| crystal | system | method | remark | result |
|---|---|---|---|---|
| decomposition of the ZnF adsorbate to Zn and F adatoms on molybdenum (110) | - | harmonic transition-state theory on RPBE//rev-vdW-DF2 | the saddle is mainly another motion than the bond's breaking | base-10 logarithm of the forward reaction rate constant in s⁻¹ at 200 °C 11.9; base-10 logarithm of the forward reaction rate constant in s⁻¹ at 300 °C 12.0; base-10 logarithm of the forward reaction rate constant in s⁻¹ at 400 °C 12.0; common logarithm of the rate constant of the back reaction in s⁻¹ per site, at 300 °C and unit coverages 10.0 |
| reaction tmm* → CH2C(CH)CH2* + H* on Ru(10-15) | tmm: trimethylenemethane | harmonic transition-state theory on RPBE//rev-vdW-DF2 | - | base-10 logarithm of the forward reaction rate constant in s⁻¹ at 200 °C 6.0; base-10 logarithm of the forward reaction rate constant in s⁻¹ at 300 °C 7.2; base-10 logarithm of the forward reaction rate constant in s⁻¹ at 400 °C 8.1; common logarithm of the rate constant of the back reaction in s⁻¹ per site, at 300 °C and unit coverages 4.9 |
| reaction cyclo[CH(SiCl3)CHCHCHCH]* → cyclo[CH(SiCl2)CHCHCHCH]* + Cl* on Si-terminated hexagonal MoSi2(10-11) | - | harmonic transition-state theory on optB88-vdW//rev-vdW-DF2 | the same calculation in rev-vdW-DF2 missed its lab check on barriers; the barrier may be too low, as DFT didn't follow the whole path | base-10 logarithm of the forward reaction rate constant in s⁻¹ at 200 °C -2.1; base-10 logarithm of the forward reaction rate constant in s⁻¹ at 300 °C 0.5; base-10 logarithm of the forward reaction rate constant in s⁻¹ at 400 °C 2.4; common logarithm of the rate constant of the back reaction in s⁻¹ per site, at 300 °C and unit coverages -6.9; base-10 logarithm of the reactive sticking coefficient at 300 °C -6.0 |
| decomposition of surface-bound Al(C2H5)Cl2 to surface-bound AlCl2 and C2H5 on aluminum-terminated RuAl(100) | - | harmonic transition-state theory on RPBE//rev-vdW-DF2 | - | base-10 logarithm of the forward reaction rate constant in s⁻¹ at 200 °C 0.8; base-10 logarithm of the forward reaction rate constant in s⁻¹ at 300 °C 2.8; base-10 logarithm of the forward reaction rate constant in s⁻¹ at 400 °C 4.2; common logarithm of the rate constant of the back reaction in s⁻¹ per site, at 300 °C and unit coverages 6.8; base-10 logarithm of the reactive sticking coefficient at 300 °C -4.3 |
| *OSiO → *SiO + *O on the Co/Si-terminated CoSi(100) facet | - | harmonic transition-state theory on r²SCAN+rVV10//rev-vdW-DF2 | the same calculation in rev-vdW-DF2 missed its lab check on barriers; the slab's lower magnetic state isn't used | base-10 logarithm of the forward reaction rate constant in s⁻¹ at 200 °C 2.9; base-10 logarithm of the forward reaction rate constant in s⁻¹ at 300 °C 4.7; base-10 logarithm of the forward reaction rate constant in s⁻¹ at 400 °C 5.9; common logarithm of the rate constant of the back reaction in s⁻¹ per site, at 300 °C and unit coverages 10.0 |
| reaction Al(iPr-amd)Cl* → Al(iPr-amd)* + Cl* on Al/Co-terminated CoAl(110) | iPr-amd: N,N'-diisopropylacetamidinate | harmonic transition-state theory on optB88-vdW//rev-vdW-DF2 | the same calculation in rev-vdW-DF2 missed its lab check on barriers; the program warned about an electronic state | base-10 logarithm of the forward reaction rate constant in s⁻¹ at 200 °C 11.1; base-10 logarithm of the forward reaction rate constant in s⁻¹ at 300 °C 11.4; base-10 logarithm of the forward reaction rate constant in s⁻¹ at 400 °C 11.6; common logarithm of the rate constant of the back reaction in s⁻¹ per site, at 300 °C and unit coverages 10.8 |
| the reaction Al(C2H5)3I* → Al(C2H5)3* + I* on Al-terminated Al3Ti(110) | - | harmonic transition-state theory on rev-vdW-DF2 | this method missed its lab check on barriers; only an estimate, as no saddle converged; a reactant or product has no intact minimum | base-10 logarithm of the forward reaction rate constant in s⁻¹ at 200 °C 9.9; base-10 logarithm of the forward reaction rate constant in s⁻¹ at 300 °C 10.5; base-10 logarithm of the forward reaction rate constant in s⁻¹ at 400 °C 10.9 |
| PtSi(011) surface step from Si<sub>2</sub>H<sub>6</sub>* + Cl* to SiH<sub>3</sub>SiH<sub>2</sub>* + HCl* (terminating layer Si, crystal axes b < a < c) | - | harmonic transition-state theory on rev-vdW-DF2 | this method missed its lab check on barriers; only an estimate, as no saddle converged | log10 k<sub>fwd</sub> (s⁻¹ per site, unit coverages) at 200 °C 5.2; log10 k<sub>fwd</sub> (s⁻¹ per site, unit coverages) at 300 °C 6.4; log10 k<sub>fwd</sub> (s⁻¹ per site, unit coverages) at 400 °C 7.2; common logarithm of the rate constant of the back reaction in s⁻¹ per site, at 300 °C and unit coverages 10.9 |
| the reaction cyclo[CH2CH2CH2CH2CH2CH2]* → cyclo[CH2CH2CH2CH2CH2CH]* + H* on W(110) | - | harmonic transition-state theory on optB88-vdW//rev-vdW-DF2 | the same calculation in rev-vdW-DF2 missed its lab check on barriers | base-10 logarithm of the forward reaction rate constant in s⁻¹ at 200 °C 5.7; base-10 logarithm of the forward reaction rate constant in s⁻¹ at 300 °C 6.8; base-10 logarithm of the forward reaction rate constant in s⁻¹ at 400 °C 7.7; common logarithm of the rate constant of the back reaction in s⁻¹ per site, at 300 °C and unit coverages 4.5; base-10 logarithm of the reactive sticking coefficient at 300 °C -2.1 |
| dissociation of adsorbed CH<sub>3</sub>NCH into CH<sub>2</sub>NCH* and H* on Si-terminated CoSi<sub>2</sub>(111) | - | harmonic transition-state theory on RPBE//rev-vdW-DF2 | - | base-10 logarithm of the forward reaction rate constant in s⁻¹ at 200 °C -2.5; base-10 logarithm of the forward reaction rate constant in s⁻¹ at 300 °C 0.0; base-10 logarithm of the forward reaction rate constant in s⁻¹ at 400 °C 1.8; common logarithm of the rate constant of the back reaction in s⁻¹ per site, at 300 °C and unit coverages 7.6 |
| C<sub>2</sub>H<sub>2</sub>* → 2 CH* on C-precovered Ir(111) (3.9 C/nm²) | 1.03 nm² cell | harmonic transition-state theory on optB88-vdW//rev-vdW-DF2 | the same calculation in rev-vdW-DF2 missed its lab check on clean surfaces' barriers; the search may have missed a lower arrangement of the layer; the barrier may be far too high, as the top wasn't joined to the reactant; no saddle, as the path falls straight to the products | base-10 logarithm of the forward reaction rate constant in s⁻¹ at 200 °C 3.9; base-10 logarithm of the forward reaction rate constant in s⁻¹ at 300 °C 5.5; base-10 logarithm of the forward reaction rate constant in s⁻¹ at 400 °C 6.6; common logarithm of the rate constant of the back reaction in s⁻¹ per site, at 300 °C and unit coverages 3.4 |
| formation of MoOCl<sub>3</sub>* and Cl* from MoOCl<sub>4</sub>* on the Mo/N-terminated β-Mo<sub>2</sub>N(001) slab | - | harmonic transition-state theory on optB88-vdW//rev-vdW-DF2 | the same calculation in rev-vdW-DF2 missed its lab check on barriers; it probably has a faster way to split | base-10 logarithm of the forward reaction rate constant in s⁻¹ at 200 °C 11.8; base-10 logarithm of the forward reaction rate constant in s⁻¹ at 300 °C 12.0; base-10 logarithm of the forward reaction rate constant in s⁻¹ at 400 °C 12.1; common logarithm of the rate constant of the back reaction in s⁻¹ per site, at 300 °C and unit coverages 3.3; base-10 logarithm of the reactive sticking coefficient at 300 °C 0.0 |